Computed values

With r2SCAN+rVV10, we obtain for CdZnSi2As4 (I-4) a cell volume per atom of 22.4 Å³/atom.

With a learned potential, at 300 K with vibrations, on a structure that the potential relaxed and DFT didn't, we obtain for Ca₄PtGa₁₂ (Im-3m) a volume at 300 K from a machine-learned potential including vibrational effects of 19.69 Å³/atom.

With r²SCAN, we obtain for the HfTiTaNb₃O₈N₄(311) surface (P2₁) an E_surf of 1.39 J m⁻².

Calculations on CrHfSbO₆ (P-31c) (temperature: 300) with r2SCAN+U (remark: without scattering by spins) yield a largest eigenvalue of κ_lat (r2SCAN+U, phonon BTE, T = 300 K) of 20.50 W/(m K), a κl,avg (300 K, isotopically pure, BTE, r²SCAN+U) of 20.52 W/(m K), an a-axis lattice thermal conductivity κ_lat at 300 K (r2SCAN+U, phonon BTE) of 20.28 W/(m K), a lattice contribution to the thermal conductivity along b at 300 K (Peierls–Boltzmann equation, r2SCAN with a Hubbard U correction) of 20.28 W/(m K) and a c-axis lattice thermal conductivity at 300 K from the Boltzmann transport equation with r2SCAN+U of 20.50 W/(m K).

Calculations on BaLa₂O₄ (Fd-3m) with HSE (remark: with a line 89% as strong at 309 cm⁻¹) yield a position of the strongest IR peak (HSE06) of 180 cm^-1.

Calculations on InAlF4 (Cc) with r²SCAN yield an enthalpy of formation of -3.20 eV atom⁻¹.

With HSE06 with independent particles, at long wavelengths, we obtain for β′-MoO3 (P21/c) a long-wavelength birefringence in the independent-particle approximation with HSE06 bands of 0.143 and a static refractive index (HSE06, independent-particle approximation) of 2.30. Measurements on MoO3 (Pnma) find a refractive index of 2.3.

Calculations on eta-AlF₃ with DD-RSH-CAM yield a computed minimum direct energy gap less the fundamental gap with the dielectric-dependent range-separated hybrid DD-RSH-CAM of 0.41 eV.

Calculations on the CsRbK₂Pd₂P₄(010) surface (Amm2) with r2SCAN+rVV10 yield an E_surf of 0.50 J m⁻².

Calculations on MgCrVF6 (Pmn21) with r²SCAN yield a bulk modulus B0 of 79 GPa.

Calculations on MgPdO₃ (R-3) with r2SCAN with the gap of HSE06, with independent particles yield a film k at 193 nm of 2.35 and a thin-film refractive index (n) at λ = 193 nm of 1.42.

With GGA-PBEsol, we obtain for the Pd₃Pb₂Sb(21-30) surface (P6₃/mmc) an E_surf of 0.91 J m⁻².

Calculations on Mo₃FeNi₂N (Fd-3m) with r²SCAN yield a maximum local magnetic moment of 3.04 μB, a magnetisation μ0M of 0.63 T, a spin polarization ratio at the Fermi energy (absolute value) of 9 % and an energy advantage of parallel spin alignment over the best alternative arrangement of 15 meV per magnetic atom.

Calculations on TiPdAu₃ (Cm) with LDA yield a density of 15.94 g cm⁻³, a formation energy with respect to competing phases of -39 meV atom⁻¹ and an electronic density of states at the Fermi level N(EF) of 0.33 per eV per atom.

With r2SCAN+rVV10, we obtain for PbSeO₃ (P2₁/m) a shear modulus G of 23 GPa and a Young modulus of 60 GPa.

Calculations on MgCdZnAs₂ (I4₁/acd) with r²SCAN yield a bulk modulus B0 of 58 GPa.

Calculations on Th3P4-type Zr₃N₄ with r²SCAN yield an enthalpy of formation of -1.75 eV atom⁻¹.

Calculations on wurtzite MgO (P6₃mc) with r2SCAN, at 0 K, by one route yield a spontaneous polarization Ps of 72.1 μC/cm2.

Calculations on BPH4 (Pmn21) with r2SCAN+rVV10 yield an enthalpy of formation of -0.16 eV atom⁻¹.

With r²SCAN, we obtain for GeNb9O9Br20F (Cm) a density of 4.49 g cm⁻³, a formation energy with respect to competing phases of 27 meV atom⁻¹ and an E_coh of 4.58 eV atom⁻¹.

With r2SCAN+rVV10, we obtain for Bi2O(SeO3)2 (P42/ncm) a magnetic moment per atom of 0.00 μ_B/atom.

With r²SCAN, we obtain for the Si₅C₂N₄(101) surface (Cm) an E_surf of 2.79 J m⁻².

With r²SCAN, we obtain for KBaYMoO₆ (F-43m) a cell volume per atom of 14.4 Å³/atom.

With r2SCAN+rVV10, we obtain for the K₂BaMo₂O₈(10-11) surface (R3m) an E_surf of 0.50 J m⁻².

With r2SCAN+rVV10, we obtain for VS (P6₃/mmc) (temperature: 300) a relative weight of four-phonon processes in the scattering of heat-conducting phonons at 300 K (r2SCAN Boltzmann transport) of 5.0 % and a phonon mean free path at 50% cumulative lattice thermal conductivity at 300 K (BTE, r2SCAN) of 67.8 nm.

With r2SCAN, from the Fermi surface, we obtain for Ba₃ScGe (P4/nmm) an average unscreened plasma frequency of 1.24 eV.

Calculations on BeGa2GeN4 (I-42m) with HSE yield a computed smallest direct band-gap energy Eg,dir of 3.85 eV.

With Boltzmann equation in r2SCAN, we obtain for ZnAlON (R3m) (temperature: 300, grain: 2) a BTE-calculated mean phonon thermal conductivity κph at 300 K using the r²SCAN functional of 49.12 W/(m K), a smallest principal value of the lattice thermal conductivity tensor at 300 K from the Boltzmann transport equation with r²SCAN of 42.45 W/(m K), a κph anisotropy ratio (max/min, 300 K, r2SCAN-BTE) of 1.24, an average phonon broadening relative to mode frequency at 300 K from the BTE with the r2SCAN functional of 0.59 %, a Wigner coherence term as a fraction of the total lattice thermal conductivity at 300 K (r2SCAN, Boltzmann transport) of 0.45 % and a r2SCAN-BTE mean phonon thermal conductivity κph at 300 K with 2 nm grains of 2.87 W/(m K).

With r2SCAN+U, we obtain for Cs₄Li₃Fe₂Cr₃O₁₆ (P3) a density of 3.54 g cm⁻³ and a formation energy with respect to competing phases of 70 meV atom⁻¹.

With r²SCAN, we obtain for Rb3K3NaMg7H8F13 (Pmm2) a magnetic moment per atom of 0.00 μ_B/atom.

Calculations on PdBi₂ (I4/mcm) with r²SCAN yield an enthalpy of formation of -0.13 eV atom⁻¹.

Calculations on MoRe₄N₃ (P-6m2) with r²SCAN yield a bulk modulus B0 of 407 GPa.